DFT results

Compound  Space group  Case  Theory  Remark  Calculated band-gap energy [eV]
In2Rh2Sn  -  (10-10) thin film, ~8 Å thick, indexed on the ordered crystal's axes, outermost In replaced by Al  DFT-HSE06  -  0.0
HfO6TaV  No. 102  (100) facet, film 7.1 angstroms in thickness  DFT-HSE06  -  2.6
AuC2InTi4  No. 187  -  DFT-PBEsol  -  0.0
CdCs4HgTe4  No. 23  -  LAK  -  2.0
Ir4NiRh4  -  (110) thin film, ~11 Å thick, indexed on the ordered crystal's axes, outermost Ir replaced by Zn  DFT-HSE06  -  0.0
Mo3TaTi2  -  (110) thin film, thickness ≈ 9 Å, Nb substituted for the outermost Ti  DFT-HSE06  -  0.0
O6PbRaTe  No. 149  -  r²SCAN+rVV10  -  2.3
AuCuMgY  No. 216  (110) facet, film 4.7 angstroms in thickness  DFT-r2SCAN  -  0.0
CrNi5  No. 189  (10-10) facet, film 3.7 angstroms in thickness  HISS  -  0.0
La2CoAlO6  R-3  (11-20) surface, 10.7 Å film  BLYP  -  0.4
Ca2PdPt2Sr2  No. 160  -  HISS+SOC  -  0.0
Hf2Se3Te3  No. 6  -  rev-vdW-DF2  -  0.0
Ca3Mg2NbO6  No. 5  -  optB86b-vdW  -  0.0
AsHf6Sb2  No. 189  (10-10) facet, film 12.9 angstroms in thickness  DFT-PBEsol  -  0.0
Ru2PdNiSiGe3  Cm  -  DFT-HSE06  -  0.0
Ca2NBr  R-3m  (11-20) surface, 3.7 Å film  DFT-r2SCAN  -  1.4
Ti2Co2NiSi4  P-3m1  (11-20) surface, 5.7 Å film  DFT-HSE06  -  0.0
CuO3Pb2  No. 71  -  revTPSS  doubtful: the cells may be in different spin or electronic states, so their differences needn't come from the stated change  0.0
Cl3TlZn  No. 12  -  DFT-HSE06  -  5.1
O5SeU  No. 11  two-dimensional (2D) nanosheet, 2 monolayers  HSE06+D3(BJ)  -  4.2
CoFe3In4Ti8  No. 1  -  DFT-HSE06  -  0.0
GaPd2Pt3  No. 12  (010) facet, film 12.5 angstroms in thickness  HISS  -  0.0
YbCuAs2  P4/nmm  (100) surface, 3.9 Å film  DFT-HSE06  -  0.0
Mg2S5Zn3  No. 119  (100) facet, film 7.7 angstroms in thickness  DFT-r2SCAN  -  3.3